Within r²SCAN, Ag2CuF4 in C2/m is found to have a shear modulus of 13.3 GPa, a Young's modulus of 37.6 GPa, a Poisson ratio of 0.41, a density of 6.55 g/cm³, a hydrostatic bulk modulus of 52.6 GPa and a universal anisotropy index of 7.0.
Ca2InAl in Amm2 was studied in r²SCAN, where its interband ε2 (3 eV) equals 7.0 and its interband ε2 (5 eV) equals 5.4.
Within r²SCAN, NaCa2PuF8 in I4/mmm, #139 is found to have a volume of 13.9 Å³ per atom.
CsBaFe3F12 in C2/c, #15 was studied in r2SCAN+U, where its electrons per atom (filled shells, F 2p) equals 5.7 and its band centre from the valence band top (filled shells, F 2p) equals -2.36 eV.
CaIr3B2 in P6/mmm was studied in r²SCAN, where its states at the Fermi level per eV per atom of its element (Ca 3d) equals 0.12, its states at the Fermi level per eV per atom of its element (Ir 5d) equals 0.16 and its states at the Fermi level per eV per atom of its element (B 2p) equals 0.089.
Within r²SCAN, Cu6ScO8 in Fm-3m is found to have a reflectance (450 nm) of 21 %, a reflectance (550 nm) of 20 %, a reflectance (633 nm) of 18 % and a reflectance (650 nm) of 18 %.
Within r²SCAN, ordered ScCd0.2Zn0.8 in P4/mmm, #123 is found to have a mean Bader charge (Sc) of 1.44 e, a mean Bader charge (Cd) of -1.34 e and a mean Bader charge (Zn) of -1.47 e.
Within r²SCAN, La2MgPt3P4 in P-4m2, #115 is found to have a mean Bader basin volume (La) of 20.8 Å³, a mean Bader basin volume (Mg) of 5.7 Å³, a mean Bader basin volume (Pt) of 21.0 Å³ and a mean Bader basin volume (P) of 18.7 Å³.
The 119Sn Mössbauer effect in LaRuSn in Pnma, #62 was studied in r²SCAN, where its isomer shift against CaSnO3 or SnO2 (Sn) equals 1.83 mm/s, its quadrupole splitting (Sn) equals 0.84 mm/s, its field gradient Vzz (Sn) equals -9.24 ×10²¹ V/m² and its field gradient's asymmetry (Sn) equals 0.78.
Within r²SCAN, Zr5RuSb2 in I4/mcm is found to have an electrons per atom (filled shells, Sb 5p) of 3.7 and a band centre from the Fermi level (filled shells, Sb 5p) of -3.67 eV.
Ti4Mo2C3As3 in C2/c, #15 was studied in r²SCAN, where its states at the Fermi level equals 0.32 per eV per atom.
CrNi6Rh in Fmmm, #69 was studied in r²SCAN (remark: metallic, and in good metals electrons carry most of the heat), where its bulk over shear modulus equals 2.00, its longitudinal sound speed equals 5.97 km/s, its transverse sound speed equals 3.27 km/s, its mean sound speed equals 3.65 km/s, its Debye temperature equals 484 K and its minimum lattice thermal conductivity equals 1.4 W/(m K).
Within r2SCAN+rVV10, SrEuBr2F2 in P4mm, #99 is found to have an electron mass (in the ab plane) of 0.46 m_e and an electron mass (along c) of 1.0 m_e.
ZrTi2Pd in P4/mmm, #123 was studied in r²SCAN, where its elastic constant (C11) equals 207 GPa, its elastic constant (C12) equals 85.1 GPa, its elastic constant (C13) equals 101 GPa, its elastic constant (C33) equals 151 GPa, its elastic constant (C44) equals 76.0 GPa and its elastic constant (C66) equals 48.3 GPa.
Within r2SCAN+rVV10, Sr2CaS3 in P-3m1 is found to have a hole mass (in the ab plane) of 0.93 m_e and a hole mass (along c) of 0.94 m_e.
Sr2H3Cl in P-3m1, #164 was studied in r²SCAN, where its distance to the next valence band equals 2.82 eV.
Ba5Si2Sb in I4/mcm was studied in r²SCAN, where its mean Bader charge (Ba) equals 1.10 e, its mean Bader charge (Si) equals -1.68 e and its mean Bader charge (Sb) equals -1.97 e.
Within r²SCAN, ScZrRu in Cmcm, #63 is found to have an elastic constant (C44) of 67.9 GPa, an elastic constant (C55) of 46.2 GPa and an elastic constant (C66) of 63.5 GPa.
Na4Tl3CoO8 in R-3m, #166 was studied in r²SCAN, where its mean Bader basin volume (Na) equals 8.1 Å³, its mean Bader basin volume (Tl) equals 15.8 Å³, its mean Bader basin volume (Co) equals 8.0 Å³ and its mean Bader basin volume (O) equals 13.9 Å³.
Within r2SCAN+rVV10, CeBr2F in R3m, #160 is found to have a mean Bader basin volume (Ce) of 18.6 Å³, a mean Bader basin volume (Br) of 36.9 Å³ and a mean Bader basin volume (F) of 11.8 Å³.
Within r2SCAN+rVV10, K2Hg3Ge2S8 in C2, #5 is found to have a bulk modulus of 25 GPa.
Hg2In2ZrCl6 in C2/m, #12 was studied in r2SCAN+rVV10, where its hole mass (at 20° from c) equals 0.20 m_e, its hole mass (at 20° from the normal to the bc plane) equals 0.62 m_e and its hole mass (along b) equals 2.5 m_e.
CaPd6Bi4 in P-6m2 was studied in r²SCAN, where its colour CIELAB (L*) equals 76, its colour CIELAB (a*) equals 3, its colour CIELAB (b*) equals 5 and its colour CIELAB (C*) equals 6.
Within r²SCAN, YBiO2S in P21/m, #11 is found to have a field gradient Vzz (S) of -2.10 ×10²¹ V/m², a field gradient's asymmetry (S) of 0.30, a quadrupole coupling size (S) of 3.52 MHz and a highest NQR line (S) of 1.79 MHz.
Within r²SCAN, NbPdAl2 in P4/mmm, #123 is found to have a mean Bader charge (Nb) of 0.06 e, a mean Bader charge (Pd) of -1.86 e and a mean Bader charge (Al) of 0.90 e.
Li2RaGeS4 in I-42m, #121 was studied in r2SCAN shifted to the HSE06 gap, where its refractive index at long wavelengths equals 2.11, its electronic permittivity equals 4.47, its refractive index at 589 nm equals 2.19, its birefringence at long wavelengths equals 0.003, its birefringence at 589 nm equals 0.005 and its Abbe number equals 21.
CeSb3S6 in P21/m, #11 was studied in r2SCAN+rVV10, where its effective density of valence states at 300 K equals 3.4e+20 per cm³, its distance to the next valence band of its spin equals 0.00 eV and its distance to the valence top of the other spin equals 1.03 eV.
YFe2Br8 in Cm, #8 was studied in r2SCAN+U+rVV10, where its hole mass (along c) equals 12 m_e and its hole mass (along b) equals 23 m_e.
Within r²SCAN, Bi4Cu3V2O14 in P-1, #2 is found to have an elastic constant (C24) of -5.4 GPa, an elastic constant (C25) of 16.5 GPa, an elastic constant (C26) of 2.7 GPa, an elastic constant (C34) of -8.9 GPa, an elastic constant (C35) of 17.7 GPa and an elastic constant (C36) of 5.2 GPa.
Within r²SCAN, ordered Zr0.8Ti0.2N in I4/m, #87 is found to have a shear modulus of 158 GPa, a Young's modulus of 395 GPa, a Poisson ratio of 0.25, a density of 6.91 g/cm³, a hydrostatic bulk modulus of 263 GPa and a universal anisotropy index of 0.29.
Zr2CoPdZn in P21/m was studied in r²SCAN, where its electrons per atom (filled shells, Zn 3d) equals 9.9 and its band centre from the Fermi level (filled shells, Zn 3d) equals -7.32 eV.
CuIn5S8 in C2, #5 was studied in r²SCAN, where its band centre from the valence band top (filled shells, S 3p) equals -3.27 eV.